First-principles data

When Ag5SbTe4 [C2/m] is calculated with PET-MAD-S 1.6 (machine-learned potential) (remark: without LO-TO splitting), the maximum zone-center phonon frequency (no LO-TO splitting) is 168 cm⁻¹.

When Sr4TeSe3 [Imma] is calculated with MS0, the hole conductivity effective mass (directional harmonic mean) is 0.474 m₀.